(Mg, Mo) co-doped layered hexagonal GaN with 12.5% Mg and 4.17% Mo on the cation sites, layers held flat, 0 GPa, Ga40Mg6Mo2N48 quasirandom supercell, single configuration / r2SCAN+rVV10 (remark: not checked against measurements) / unit-cell dimension a 3.341 Å / c 4.645 Å
F elimination from adsorbed SiF4 to adsorbed SiF3 on Si-terminated ZrSi2(021) (lattice axes c < a < b) / rev-vdW-DF2 (remark: not checked against measurements) / ΔEr (each adsorbed species calculated separately) -0.84 eV
diamond-cubic Ge [Fd-3m], N on Ge's site next to interstitial O, net spin 0 μB at charge +1 and 1 μB at charge 0 / DD-r2SCAN / ΔQ in the one-dimensional configuration coordinate diagram (+1/0) 5.86 amu^½ Å / largest atom displacement on changing charge state, +1/0 0.55 Å
reaction Al(CH3)2(Cp)* → Al(CH3)2* + (Cp)* on Al-terminated θ-CuAl2(001) / harmonic transition-state theory on optB88-vdW//rev-vdW-DF2 (remark: the same calculation in rev-vdW-DF2 missed its lab check on barriers; an adsorbate's ring lies on the surface, and has nearly left its metal; DFT didn't follow the whole path) / base-10 logarithm of the forward reaction rate constant in s⁻¹ at 200 °C 12.0 / base-10 logarithm of the forward reaction rate constant in s⁻¹ at 300 °C 12.1 / base-10 logarithm of the forward reaction rate constant in s⁻¹ at 400 °C 12.2
hydroxyl-covered monoclinic HfO2(-111) with OH densities of 2.3 nm⁻² (terminal) and 2.3 nm⁻² (bridging), C atom (bonded to H, 2 C and Ru; one of 5 alike) of intact adsorbed RuCpEt(CO)2, at a coverage of 0.76/nm² / r2SCAN ΔSCF on r2SCAN+rVV10 geometries (remark: its lab check passed, but had no case like this) / EB(C 1s) (adsorbate-free surface E_vac = 0, calibrated to one experimental line) 290.47 eV
an O vacancy with added H near the interface of monoclinic HfO2(001) on amorphous SiO2, 0.2 Å into the monoclinic HfO2 from interface 1 / r2SCAN meta-GGA (remark: one site in one model; not checked against measurements) / binding energy (positive if bound) relative to interstitial H 3.2 Å into the amorphous SiO2 (Fermi level at the CBM of monoclinic HfO2) 1.30 eV
gallium nitride, Ta substituting for Ga, charge +1, spin 1/2, about Cs symmetry, nucleus: Ga with 4 N at 1.93 to 1.97 Å, 3.19 Å from the atom with the most spin / DD-PBE0 on HSE06 geometries (remark: the isotropic part lacks core polarization) / isotropic hyperfine parameter a(⁶⁹Ga) 184 MHz / anisotropic part (A∥ − a_iso)/2 of the ⁶⁹Ga hyperfine interaction 4.53 MHz
reaction NH3* + O* → NH2* + OH* on Al/Cu-terminated η2-CuAl(001) (axes b < c < a) / optB88-vdW//rev-vdW-DF2 (remark: not checked against measurements) / ΔEr (each adsorbed species calculated separately) -0.29 eV
α-cristobalite SiO2(101) with 4.9 single silanols per nm², reaction O-Si(OEt)3* + O3 → O-Si(OEt)2(OCHMe-OOOH)* (oxidant's insertion; following O-H* + Si(OEt)4 → O-Si(OEt)3* + EtOH; the grafted Si is bonded to one O of the surface), 1.63 nm² cell / transition-state theory on rev-vdW-DF2//r2SCAN+rVV10 (remark: not checked against measurements; one determinant describes ozone poorly) / base-10 logarithm of the per-site rate (s⁻¹, per free site) of barrier crossing from the gas at 1 Torr and 100 °C -0.2 / base-10 logarithm of the per-site rate (s⁻¹, per free site) of barrier crossing from the gas at 1 Torr and 200 °C 0.3 / base-10 logarithm of the per-site rate (s⁻¹, per free site) of barrier crossing from the gas at 1 Torr and 300 °C 0.7 / base-10 logarithm of the per-site rate (s⁻¹, per free site) of barrier crossing from the gas at 1 Torr and 400 °C 1.1 / log10 of the rate coefficient in s⁻¹ for crossing the barrier out of the adsorbed state at 100 °C 6.2 / log10 of the rate coefficient in s⁻¹ for crossing the barrier out of the adsorbed state at 200 °C 7.4
Nb at the coincidence interface of Ru(0001) with β-Si3N4(0001), one solute atom per 1.58 nm², matched at 25:3 surface cells, rotated by 30°, Si3N4 strained by 2.6% and 2.6% / r2SCAN meta-GGA (remark: not checked against measurements; an idealized interface, with no sites tried inside the Si3N4; the fracture surfaces are metastable) / free-surface segregation energy of a solute from a substitutional site in bulk Ru to the Ru fracture surface (negative if bound) -0.54 eV
O on N's site with added H near the interface of Si3N4 on the polar faces of GaN, 1.4 Å deep in GaN, interface 1, Ga-face (0001) GaN/Si3N4 / HISS (remark: one site in one model; its depth differs with its charge; the same calculation in HSE06 missed its lab check) / (+2/0) charge transition level above the VBM of GaN 3.12 eV
4H-silicon carbide, C self-interstitial next to S substituting for C, at the h site of C, total magnetic moment 0 μ_B for q = 0 and 1 μ_B for q = -1 / DD-r2SCAN (remark: it has rearranged away from the named sites) / ΔQ in the one-dimensional configuration coordinate diagram (0/-1) 1.14 amu^½ Å / largest atom displacement on changing charge state, 0/-1 0.14 Å
the transition state for diffusion of S into the stepped Ir(211) surface, 1.4 S atoms/nm², between its most stable site up to 2.15 Å deep and that 2.15 to 4.3 Å deep / rev-vdW-DF2 (remark: the saddle leads to a state with a displaced host atom) / S vibrational frequency (lower of two transverse modes, frozen lattice) 425 cm-1 / S vibrational frequency (higher of two transverse modes, frozen lattice) 475 cm-1
wurtzite ZnO [P63mc], N on O's site next to S on O's site, in its lowest form at each charge / HSE06 hybrid DFT (remark: its two charges lie on unlike sites or axes; not checked against measurements) / (+1/0) thermodynamic transition level above the valence band edge 0.97 eV / pressure coefficient of the (+1/0) transition level relative to the valence band maximum -16 meV/GPa / linear pressure coefficient of E_CBM − ε(+1/0) 32 meV/GPa
ruthenium [P63/mmc, #194], pair of fluorine atoms substituting for ruthenium in off-center positions, supercell of 96 sites, the two F 2.60 Å apart on sites 4.27 Å apart with 3 host neighbours in common, 3 Ru around each / RPBE on rescaled r2SCAN geometries (remark: the same calculation in r2SCAN missed its lab check on indium's pairs in Cu and Ag; may include binding to the vacancy beside F) / E_bind (> 0 attractive, < 0 repulsive) 0.150 eV
monoclinic zirconia, Mg substituting for Zr next to C substituting for O, charge 0, spin 1, on the O site with 3 Zr at a mean 2.09 Å, about C1 symmetry, nucleus: O with 3 Zr at 2.03 to 2.13 Å, 2.76 Å from the atom with the most spin / DD-PBE0 on HSE06 geometries / ¹⁷O isotropic hyperfine coupling constant -7.08 MHz / uniaxial hyperfine constant b of the oxygen-17 nucleus (A∥ = a + 2b) -2.71 MHz / atomic spin population (Voronoi partitioning) 0.038 electrons
niobium nitride [Fm-3m, #225], tensile axis [100], superimposed isotropic tension held at 2 GPa, remaining stresses relaxed, with the hydrostatically expanded crystal as the stress and strain reference / r2SCAN meta-GGA (remark: in r2SCAN the structure is unstable, or nearly so, even before it's strained) / H(ε = 15%) − H(ε = 0) in tension 216.8 meV atom⁻¹
reaction Co(acac)2* → Co(CH3C(O)CC(CH3)O)(acac)* + H* on Co/Si-terminated CoSi2(110), acac: acetylacetonate / harmonic transition-state theory on RPBE//rev-vdW-DF2 / base-10 logarithm of the forward reaction rate constant in s⁻¹ at 200 °C 1.7 / base-10 logarithm of the forward reaction rate constant in s⁻¹ at 300 °C 3.8 / base-10 logarithm of the forward reaction rate constant in s⁻¹ at 400 °C 5.4 / log10 of the reverse rate constant in s⁻¹ at 300 °C, per site at unit coverages 4.8 / log10 of the reactive sticking coefficient at 300 °C -15.7
fifth intermediate in the aqueous cleavage of the Si-N bond of Si(CH3)(NH2)2-NHSiH3 (a cluster model of SiCN) by HF2⁻ with NH4⁺, 3 further explicit waters, etchant at 1 mol/L, its parts already together, associative path; at this point: adduct / B3LYP-D4/C-PCM / Si–N(leaving group) distance 2.085 Å
amorphous indium-gallium oxide (1:1 In:Ga), In atom (bonded to 5 O; 3.99 Å from the defect) at an O vacancy holding two H (charge +2; as one H on metal and a hydroxyl; the missing O was bonded to 3 Ga; nearest metals Ga at 1.9 Å, Ga at 2.0 Å, Ga at 2.4 Å, In at 3.3 Å and Ga at 3.3 Å) / LAK on r2SCAN geometries (remark: such values missed their lab check, which had only other elements; a learned potential made the glass) / indium-115 quadrupolar coupling C_Q -171 MHz
molybdenum phosphide [P-6m2, #187], solute Si atoms, chemical potentials bounded by the elemental phases or spontaneous vacancy formation, competing compounds not considered / r2SCAN meta-GGA (remark: this method missed its lab check; this route is in doubt) / equilibrium activation energy for diffusion by the Mo vacancy mechanism, relative to its most stable site (Mo-rich limit) 9.93 eV / activation energy for Mo-vacancy-mediated diffusion at equilibrium under P-rich conditions, referenced to the most stable site 5.69 eV
AlH(CH3)* on Al/Sc-terminated Al3Sc(111) with Sc* preadsorbed at 10.3 nm⁻², 1.16 nm² surface supercell / rev-vdW-DF2 (remark: this method missed its lab check on clean surfaces; an adsorbed state may be short-lived) / E_f relative to Al(s) and CH4(g) -0.72 eV
Ge–H bond of the Ge cluster GeH2(GeH3)–H oxidized by aqueous H2O2 in the presence of HF, +3 explicit H2O, [preassociated etchant] = 1 M, one-step oxidation / ωB97M-V/SMD//B3LYP-D4 (remark: this method missed its lab check; B3LYP-D4 and ωB97M-V disagree, so the saddle may be misplaced; probably too high, as this functional overestimates saddles with a long O-O bond; ωB97M-V's barriers for Ge and SiGe are far above those from measured etch rates) / gas-phase electronic contribution to the activation free energy at 25 °C 125.9 kJ mol⁻¹ / continuum solvation correction ΔΔG_solv to the free-energy barrier at 25 °C -12.9 kJ mol⁻¹ / ZPE contribution to ΔG‡ at 25 °C -9.0 kJ mol⁻¹ / thermal enthalpy correction to ΔG‡ (excluding ZPE) at 25 °C 1.2 kJ mol⁻¹ / activation entropy term −TΔS‡ at 25 °C 46.8 kJ mol⁻¹
ordered Hf0.5Zr0.5O2 [Pc, #7], Y substituting for Zr next to Ta substituting for Hf, polar orthorhombic phase, alternating Hf/Zr (001) layers, charge state -1, S = 1/2, approximately C1 symmetry / DD-PBE0 on HSE06 geometries / combined contribution of all hafnium atoms to the net spin magnetisation 0.01 electrons / combined contribution of all oxygen atoms to the net spin magnetisation 0.23 electrons / combined contribution of all tantalum atoms to the net spin magnetisation 0.68 electrons / combined contribution of all yttrium atoms to the net spin magnetisation 0.00 electrons / combined contribution of all zirconium atoms to the net spin magnetisation 0.08 electrons